DFT results

GGA-PBE run on bismuth vanadium oxide (BiVO4) (space group Cmcm, No. 63) finished: E_f = -1.79 eV atom⁻¹
HSE06+D3 run on PdPtI4 (space group C2221) finished: calculated E_gap = 1.04 eV
r²SCAN run on tungsten iron silicide (WFeSi) (space group Pnma, No. 62) finished: theoretical density = 11.90 g/cm^3, cohesive energy of the solid = 5.93 eV atom⁻¹, density of states at the Fermi level = 0.28 per eV per atom
r2SCAN+U run on NaLaCoWO6 (space group P2_1, No. 4) finished: volume per atom = 12.1 Å³ per atom
GGA-PBE run on rubidium potassium manganese sulfide (Rb4KMnS4) (space group C2/c, No. 15) finished: largest atomic magnetic moment = 3.27 μ_B, magnetization = 0.00 T, min(E_non-FM) − EFM = -4.1 meV per magnetic atom
HSE run on Ba2SeI2 (space group R-3m, No. 166) finished: calculated Eg (direct) = 3.89 eV
r²SCAN run on vanadium boride (VB4) (space group Pnnm, No. 58) finished: E_f = -0.32 eV atom⁻¹
GGA-PBE run on AgAlSi2S6 (space group I-42d, No. 122) finished: net magnetization = 0.00 μB/atom
r²SCAN run on sodium copper sulfide (Na3Cu7S7) (space group R3m, No. 160) finished: volume per atom = 17.2 Å³ per atom
GGA-PBE run on manganese chromium oxide (Mn2CrO6) (space group P4_2/mnm, No. 136) finished: E_f = -1.74 eV atom⁻¹
HSE run on Na2MoSiF6 (space group Fm-3m, No. 225) finished: volume per atom = 17.6 Å³ per atom
HSE run on ordered Na0.2Li0.8Cl (space group C2/m, No. 12) finished: calculated E_gap = 7.38 eV